DFT results

When La_Ag in La3AgSiS7 (P63, no. 173) is calculated with r2SCAN with HSE06 band edges (remark: further charges may be stable), the no. of unpaired e⁻ (charge +2) is 0.00 and the no. of unpaired e⁻ (charge +1) is 1. We ran r2SCAN with HSE06 band edges on N_i in ordered Sc0.25Al0.75N (Cm, no. 8) and found that its no. of unpaired e⁻ (charge +3) is 0.00, its no. of unpaired e⁻ (charge +2) is 1, its no. of unpaired e⁻ (charge +1) is 2, its no. of unpaired e⁻ (charge 0) is 1, its no. of unpaired e⁻ (charge -1) is 0.00 and its no. of unpaired e⁻ (charge -3) is 0.00. We ran r2SCAN with HSE06 band edges on Na_Y in NaY(PO4)F (C2/m, no. 12) (remark: further charges may be stable) and found that its no. of unpaired e⁻ (charge -1) is 1 and its no. of unpaired e⁻ (charge -2) is 0.00. We ran r2SCAN+rVV10 with HSE06 band edges on Fe_Mg in ordered Mg0.125Cd0.875Te (F-43m, no. 216) and found that its no. of unpaired e⁻ (charge +1) is 5, its no. of unpaired e⁻ (charge 0) is 4 and its no. of unpaired e⁻ (charge -1) is 3. We ran r2SCAN with HSE06 band edges on V_Al in CuAl3P2Se2 (P-4m2, no. 115) (2f site at (0.5, 0.5, 0.26)) (remark: further charges may be stable) and found that its no. of unpaired e⁻ (charge -2) is 1 and its no. of unpaired e⁻ (charge -3) is 0.00. We ran r2SCAN+rVV10 with HSE06 band edges on Se_Zn in ordered Mg0.8Zn0.2Se (R3m, no. 160) and found that its no. of unpaired e⁻ (charge +2) is 0.00, its no. of unpaired e⁻ (charge +1) is 1, its no. of unpaired e⁻ (charge 0) is 0.00, its no. of unpaired e⁻ (charge -1) is 1 and its no. of unpaired e⁻ (charge -2) is 0.00. When Tl vacancy in C6H3Cl2OTl (P21/c) is calculated with r2SCAN+rVV10 with HSE06 band edges (remark: further charges may be stable), the no. of unpaired e⁻ (charge 0) is 1 and the no. of unpaired e⁻ (charge -1) is 0.00. We ran r2SCAN with HSE06 band edges on V_N in Sr2BN2F (Pnma, no. 62) (Wyckoff 4c, x = 0.32, y = 0.25, z = 0.73) (remark: further charges may be stable) and found that its no. of unpaired e⁻ (charge +1) is 0.00 and its no. of unpaired e⁻ (charge 0) is 1.